First-principles data

r²SCAN predicts that an O atom (bonded to 1 Ga and 3 Zn; 3.43 Å from the defect) at interstitial H (charge -1; as H on metal; nearest metals Zn at 1.8 Å, In at 1.8 Å, In at 2.6 Å, In at 3.2 Å and Ga at 3.3 Å) in amorphous InGaZnO₄ (remark: such values missed their lab check; a learned potential made the glass; usually not the lowest form at this charge; includes a lasting rearrangement of the glass) has a ¹⁷O NMR quadrupolar coupling parameter C_Q of -3.32 MHz and a quadrupolar asymmetry parameter ηQ of 0.32.